hybrid DFT (HSE06) predicts that In2Ga2NAs3 [Cm] has a formation energy from the elements of -0.2 eV/atom.

HSE12 gives tetragonal BeZnSn<sub>2</sub>As<sub>4</sub> [I-4] an electron effective mass of 0.09 m_e.